Calculated properties

- monoclinic Bi₂FeCrO₆ (Pc, #7): r2SCAN+U volume 12.1 Å³/atom
- tetragonal Ti₂NbAg₄Au₂In (P4/mmm, #123): DFT-r2SCAN volume 17.7 Å³/atom
- tetragonal AgAu₂Ge₂Si₃P₆ (I-42m, #121): DFT-r2SCAN volume 18.8 Å³/atom
- HfTi3W2Al2 (Pn-3m): DFT-PBEsol volume 16.3 Å³/atom
- triclinic Cs₃NiO₃ (P-1, #2): r2SCAN+U volume 24.8 Å³/atom
- hexagonal Hf₂PbB (P6₃/mmc, #194): DFT-r2SCAN volume 19.2 Å³/atom
- rhombohedral LuBiCl₆ (R3, #146): DFT-r2SCAN volume 31.8 Å³/atom
- LiRu9Pd2 (P-6m2): DFT-r2SCAN volume 13.7 Å³/atom